According to OFR2, lead substituting for tin in Mg<sub>4</sub>Au<sub>2</sub>Sn in R-3m (1 in every 4 substituted) has a density of electronic states g(E) within roughly 0.4 eV on either side of the Fermi level of 0.332 states/eV per atom.